gas-phase reaction ZrEtCl3 → ZrEtCl2 + Cl
functional: a collision-limit estimate on CCSD(T)//PBE0-D3(BJ)
remark: not checked against measurements
log10(k∞,max/s⁻¹) at 200 °C: -37.4
log10(k∞,max/s⁻¹) at 300 °C: -27.9
log10(k∞,max/s⁻¹) at 400 °C: -21.3

gas-phase reaction TiF2Cl2 → TiFCl2 + F
functional: a collision-limit estimate on r2SCAN-D4//PBE0-D3(BJ)
remark: not checked against measurements
log10(k∞,max/s⁻¹) at 200 °C: -44.9
log10(k∞,max/s⁻¹) at 300 °C: -34.0
log10(k∞,max/s⁻¹) at 400 °C: -26.4